r2SCAN gives KSr2Nb3O10 (Amm2) a net moment of 0.00 μB per atom.

r2SCAN predicts that TcN (P63/mmc) has a net moment of 0.00 μB per atom.

r2SCAN+rVV10 predicts that Bi2SCl (R-3m) has a net moment of 0.00 μB per atom.

PBE gives MnPCl8 (I-4) a net moment of 0.40 μB per atom.

r2SCAN+rVV10 predicts that Cr5S3Cl4 (Cm) has a net moment of 0.00 μB per atom.

r2SCAN gives RhNaK2F6 (Fm-3m) a net moment of 0.00 μB per atom.

PBEsol predicts that HoAg2Si2 (I4/mmm) (remark: 4f moments left out) has a net moment of 0.00 μB per atom.

r2SCAN+rVV10 gives CdHgTe2 (P-4m2) a net moment of 0.00 μB per atom.

r2SCAN+U gives chromium orthovanadate-III a net moment of 0.00 μB per atom.

r2SCAN gives ZrTlSe2 (P6_3/mmc) a net moment of 0.00 μB per atom.

r2SCAN gives SnCu2S4 (R-3m) a net moment of 0.00 μB per atom.

r2SCAN predicts that PbPt7PdOs (I4/mmm) has a net moment of 0.00 μB per atom.

r2SCAN predicts that RbFeC3N3 (R3m) has a net moment of 0.00 μB per atom.

r2SCAN+U predicts that VLiRb2Cl6 (R-3m) (remark: the magnetic order is undecided) has a net moment of 0.20 μB per atom.

r2SCAN+U predicts that PdNiF4 (I-4m2) has a net moment of 0.00 μB per atom.

r2SCAN predicts that Mo2WC3 (P-62m) has a net moment of 0.00 μB per atom.